First-principles data

indium zinc oxide (amorphous, 1 In per 3 Zn), H on metal at an O vacancy holding one H (charge -1; with two electrons trapped on metals)
functional: HSE06 on r2SCAN geometries
remark: such values missed their lab check, which had only other elements; a learned potential made the glass; most sites may ionize in a larger cell; some sites include a lasting rearrangement of the glass; most sites are probably less stable than at charge +1
²H quadrupole coupling e²qQ/h (C_Q), average magnitude over 9 sites: 0.067 MHz
²H C_Q magnitude (min. of 9 sites): 0.043 MHz
max abs(C_Q) for ²H over 9 sites: 0.084 MHz
1σ spread in the magnitude of C_Q(²H) across 9 sites: 0.013 MHz
size of the quadrupole coupling C_Q of ²H (mean over the 4 sites where it's bonded to 1 In and 1 Zn): 0.072 MHz
size of the quadrupole coupling C_Q of ²H (mean over the 4 sites where it's bonded to 2 Zn): 0.064 MHz

H2O/2OH defect from one additional water molecule in amorphous In-Ga-Zn-O (cation composition 3:1:2), at a site beside a void where it rests at charge 0 as two hydroxyls, with O bonded to Zn at 1.97 Å, Zn at 2.04 Å, In at 2.34 Å, and O bonded to Zn at 1.95 Å, Zn at 2.16 Å, In at 2.28 Å
functional: DD-PBE0
remark: a learned potential made the glass; not checked against measurements, and a related check on crystals missed; one site in one model; includes a lasting rearrangement of the glass
ΔE(molecule → 2 OH): -0.13 eV